NaTl2SbO6 [R3, #146] by DFT (r2SCAN) → Tl 6s orbital occupancy per atom 0.8, barycentre of the filled part of the Tl 6s band referenced to the valence band edge Ev -4.98 eV, Tl 6p orbital occupancy per atom 0.7, barycentre of the filled part of the Tl 6p band referenced to the valence band edge Ev -2.56 eV, Sb 5s orbital occupancy per atom 0.7, barycentre of the filled part of the Sb 5s band referenced to the valence band edge Ev -7.19 eV
La7Fe4C9 [C2/m, #12] by DFT (r2SCAN) → La 5d orbital occupancy per atom 2.0, DOS-weighted average of E − EF over occupied La 5d states -2.74 eV, La 4f orbital occupancy per atom 0.2, DOS-weighted average of E − EF over occupied La 4f states -2.13 eV, Fe 3d orbital occupancy per atom 6.7, DOS-weighted average of E − EF over occupied Fe 3d states -2.62 eV
Hf4CO [I4_1md, #109] by DFT (r2SCAN) → Hf 5d orbital occupancy per atom 2.9, DOS-weighted average of E − EF over occupied Hf 5d states -2.35 eV, C 2p orbital occupancy per atom 3.3, DOS-weighted average of E − EF over occupied C 2p states -3.93 eV, O 2p orbital occupancy per atom 4.8, DOS-weighted average of E − EF over occupied O 2p states -7.67 eV
In3SnI5 [P21/c] by r²SCAN+rVV10 → I 5p orbital occupancy per atom 5.2, barycentre of the filled part of the I 5p band referenced to the valence band edge Ev -2.16 eV
Sc4Ru2CuZn [R-3m, #166] by DFT (r2SCAN) → Sc 3d orbital occupancy per atom 1.9, DOS-weighted average of E − EF over occupied Sc 3d states -1.98 eV, Ru 4d orbital occupancy per atom 7.6, DOS-weighted average of E − EF over occupied Ru 4d states -2.04 eV, Cu 3d orbital occupancy per atom 9.7, DOS-weighted average of E − EF over occupied Cu 3d states -3.46 eV
Sr2Mn3O8 [C2/m, #12] by r²SCAN+U → Mn 3d orbital occupancy per atom 4.8, barycentre of the filled part of the Mn 3d band referenced to the valence band edge Ev -3.82 eV, O 2p orbital occupancy per atom 5.0, barycentre of the filled part of the O 2p band referenced to the valence band edge Ev -2.61 eV
CaZr2N3 [Immm, #71] by DFT (r2SCAN) → Zr 4d orbital occupancy per atom 2.4, DOS-weighted average of E − EF over occupied Zr 4d states -4.25 eV, N 2p orbital occupancy per atom 4.2, DOS-weighted average of E − EF over occupied N 2p states -4.24 eV
V7Mo3Cr2 [I4/mmm, #139] by DFT (r2SCAN) → V 3d orbital occupancy per atom 3.9, DOS-weighted average of E − EF over occupied V 3d states -1.56 eV, Mo 4d orbital occupancy per atom 5.5, DOS-weighted average of E − EF over occupied Mo 4d states -2.17 eV, Cr 3d orbital occupancy per atom 5.1, DOS-weighted average of E − EF over occupied Cr 3d states -1.64 eV
Ra2AmSbO6 [R-3m] by DFT (r2SCAN) → Am 6d orbital occupancy per atom 1.5, barycentre of the filled part of the Am 6d band referenced to the valence band edge Ev -5.00 eV, Am 5f orbital occupancy per atom 6.3, barycentre of the filled part of the Am 5f band referenced to the valence band edge Ev -0.87 eV, Sb 5s orbital occupancy per atom 0.7, barycentre of the filled part of the Sb 5s band referenced to the valence band edge Ev -9.39 eV
Er5Au2Sb [I4/mcm, #140] by DFT (r2SCAN) → Er 5d orbital occupancy per atom 2.1, DOS-weighted average of E − EF over occupied Er 5d states -2.01 eV, Au 5d orbital occupancy per atom 9.5, DOS-weighted average of E − EF over occupied Au 5d states -5.30 eV, Sb 5s orbital occupancy per atom 1.5, DOS-weighted average of E − EF over occupied Sb 5s states -9.89 eV
Ca6Sn2Ge [P-62m, #189] by DFT (r2SCAN) → Sn 5s orbital occupancy per atom 1.7, barycentre of the filled part of the Sn 5s band referenced to the valence band edge Ev -6.99 eV, Sn 5p orbital occupancy per atom 4.5, barycentre of the filled part of the Sn 5p band referenced to the valence band edge Ev -1.47 eV, Ge 4s orbital occupancy per atom 1.7, barycentre of the filled part of the Ge 4s band referenced to the valence band edge Ev -8.16 eV
LiLa2Al3 [R-3m, #166] by DFT (r2SCAN) → La 5d orbital occupancy per atom 2.4, DOS-weighted average of E − EF over occupied La 5d states -1.70 eV, La 4f orbital occupancy per atom 0.1, DOS-weighted average of E − EF over occupied La 4f states -1.08 eV, Al 3p orbital occupancy per atom 2.2, DOS-weighted average of E − EF over occupied Al 3p states -2.13 eV
BaZnF6 [R-3m, #166] by DFT (r2SCAN) → Ba 5p orbital occupancy per atom 6.0, barycentre of the filled part of the Ba 5p band referenced to the valence band edge Ev -8.42 eV, Zn 3d orbital occupancy per atom 9.5, barycentre of the filled part of the Zn 3d band referenced to the valence band edge Ev -5.73 eV, F 2p orbital occupancy per atom 5.6, barycentre of the filled part of the F 2p band referenced to the valence band edge Ev -1.55 eV
Tl3PrNd2Se6 [C2/m, #12] by r²SCAN+rVV10 → Tl 6s orbital occupancy per atom 1.9, barycentre of the filled part of the Tl 6s band referenced to the valence band edge Ev -4.80 eV, Tl 6p orbital occupancy per atom 0.9, Pr 5d orbital occupancy per atom 1.8, Nd 5d orbital occupancy per atom 1.8, Se 4p orbital occupancy per atom 4.6
Ba2Sr6MnTi7O24 [Cmm2] by r²SCAN+U → Ba 5p orbital occupancy per atom 5.9, barycentre of the filled part of the Ba 5p band referenced to the valence band edge Ev -10.04 eV, Mn 3d orbital occupancy per atom 4.8, barycentre of the filled part of the Mn 3d band referenced to the valence band edge Ev -4.09 eV, Ti 3d orbital occupancy per atom 1.9, barycentre of the filled part of the Ti 3d band referenced to the valence band edge Ev -3.30 eV
CaYbSbI [R3m] by r²SCAN+rVV10 → Yb 5d orbital occupancy per atom 1.6, Yb 4f orbital occupancy per atom 13.9, DOS-weighted average of E − EF over occupied Yb 4f states -0.15 eV, Sb 5s orbital occupancy per atom 1.5, DOS-weighted average of E − EF over occupied Sb 5s states -9.38 eV, Sb 5p orbital occupancy per atom 4.4
SrLaCuTeS2 [Cmcm, #63] by r²SCAN+rVV10 → La 5d orbital occupancy per atom 1.9, La 4f orbital occupancy per atom 0.2, barycentre of the filled part of the La 4f band referenced to the valence band edge Ev -1.70 eV, Cu 3d orbital occupancy per atom 9.8, barycentre of the filled part of the Cu 3d band referenced to the valence band edge Ev -2.07 eV, Te 5s orbital occupancy per atom 1.7
Ba3BiSc2O9 [P-3m1, #164] by DFT (r2SCAN) → Sc 3d orbital occupancy per atom 1.3, DOS-weighted average of E − EF over occupied Sc 3d states -2.17 eV, O 2p orbital occupancy per atom 5.1, DOS-weighted average of E − EF over occupied O 2p states -1.57 eV
ZnSnF6 [P-31c] by DFT (r2SCAN) → Zn 3d orbital occupancy per atom 10, barycentre of the filled part of the Zn 3d band referenced to the valence band edge Ev -2.20 eV, Sn 5s orbital occupancy per atom 0.5, barycentre of the filled part of the Sn 5s band referenced to the valence band edge Ev -6.17 eV, Sn 5p orbital occupancy per atom 0.6, barycentre of the filled part of the Sn 5p band referenced to the valence band edge Ev -3.57 eV
TiCu4Sn [F-43m, #216] by DFT (r2SCAN) → Sn 5p orbital occupancy per atom 3.4, DOS-weighted average of E − EF over occupied Sn 5p states -3.92 eV
K5InBr6 [C2/m, #12] by r²SCAN+rVV10 → K 3p orbital occupancy per atom 6.0, barycentre of the filled part of the K 3p band referenced to the valence band edge Ev -12.82 eV, In 5s orbital occupancy per atom 1.9, barycentre of the filled part of the In 5s band referenced to the valence band edge Ev -2.19 eV, In 5p orbital occupancy per atom 0.9, Br 4p orbital occupancy per atom 5.7
Au2InGa3 [P-1, #2] by DFT (r2SCAN) → Ga 4s orbital occupancy per atom 1.3, DOS-weighted average of E − EF over occupied Ga 4s states -6.08 eV, Ga 4p orbital occupancy per atom 2.0, DOS-weighted average of E − EF over occupied Ga 4p states -3.93 eV
La2PtO4 [Cmce, #64] by DFT (r2SCAN) → O 2p orbital occupancy per atom 4.8, barycentre of the filled part of the O 2p band referenced to the valence band edge Ev -2.78 eV
RbCuPuTeSe2 [P2_1/m, #11] by r²SCAN+rVV10 → Rb 4p orbital occupancy per atom 6.0, DOS-weighted average of E − EF over occupied Rb 4p states -11.10 eV, Cu 3d orbital occupancy per atom 9.7, DOS-weighted average of E − EF over occupied Cu 3d states -2.28 eV, Pu 6d orbital occupancy per atom 2.3, Pu 5f orbital occupancy per atom 5.2
Sr4Pt3Zn [Pmm2, #25] by DFT (r2SCAN) → Pt 5d orbital occupancy per atom 9.5, DOS-weighted average of E − EF over occupied Pt 5d states -2.66 eV, Zn 3d orbital occupancy per atom 10, DOS-weighted average of E − EF over occupied Zn 3d states -7.51 eV
CeGe2O6 [C2/c] by DFT (r2SCAN) → Ce 5d orbital occupancy per atom 1.4, barycentre of the filled part of the Ce 5d band referenced to the valence band edge Ev -2.43 eV, Ce 4f orbital occupancy per atom 0.9, barycentre of the filled part of the Ce 4f band referenced to the valence band edge Ev -1.07 eV, Ge 4s orbital occupancy per atom 0.5, barycentre of the filled part of the Ge 4s band referenced to the valence band edge Ev -6.75 eV
HfTi2Ni4Sb4 [I-42m] by DFT (r2SCAN) → Hf 5d orbital occupancy per atom 3.2, barycentre of the filled part of the Hf 5d band referenced to the valence band edge Ev -2.46 eV, Ti 3d orbital occupancy per atom 2.9, barycentre of the filled part of the Ti 3d band referenced to the valence band edge Ev -1.76 eV, Ni 3d orbital occupancy per atom 8.9, barycentre of the filled part of the Ni 3d band referenced to the valence band edge Ev -2.04 eV
BaSb2Se4 [Cc, #9] by r²SCAN+rVV10 → Ba 5p orbital occupancy per atom 6.0, barycentre of the filled part of the Ba 5p band referenced to the valence band edge Ev -12.82 eV, Sb 5s orbital occupancy per atom 1.9, barycentre of the filled part of the Sb 5s band referenced to the valence band edge Ev -8.31 eV, Sb 5p orbital occupancy per atom 2.5, Se 4p orbital occupancy per atom 4.7
Ni6GaSi [P4/mmm, #123] by DFT (r2SCAN) → Ni 3d orbital occupancy per atom 8.8, DOS-weighted average of E − EF over occupied Ni 3d states -2.11 eV, Ga 4s orbital occupancy per atom 1.3, DOS-weighted average of E − EF over occupied Ga 4s states -7.37 eV, Ga 4p orbital occupancy per atom 2.5, DOS-weighted average of E − EF over occupied Ga 4p states -4.38 eV
Rb3Pb2PuS6 [C2/m] by r²SCAN+rVV10 → Rb 4p orbital occupancy per atom 6.0, barycentre of the filled part of the Rb 4p band referenced to the valence band edge Ev -10.80 eV, Pb 6s orbital occupancy per atom 1.9, barycentre of the filled part of the Pb 6s band referenced to the valence band edge Ev -6.60 eV, Pb 6p orbital occupancy per atom 1.5, Pu 6d orbital occupancy per atom 2.6
Hg7CdH12 [P-1, #2] by DFT (r2SCAN) → Hg 5d orbital occupancy per atom 10, DOS-weighted average of E − EF over occupied Hg 5d states -6.87 eV, Cd 4d orbital occupancy per atom 10, DOS-weighted average of E − EF over occupied Cd 4d states -9.07 eV, H 1s orbital occupancy per atom 1.0, DOS-weighted average of E − EF over occupied H 1s states -7.16 eV
Cu2NiGeO4 [Fmm2] by r²SCAN+U → Ge 4p orbital occupancy per atom 1.0, DOS-weighted average of E − EF over occupied Ge 4p states -7.01 eV, O 2p orbital occupancy per atom 5.1, DOS-weighted average of E − EF over occupied O 2p states -5.72 eV